MoHCl₄ + SiH₄ → MoH₂Cl₃ + SiH₃Cl TS (ligand exchange, gas phase), on the S = 1/2 spin surface | ωB97X-V | excess of spin-up over spin-down electrons on the first reactant's atoms 1.00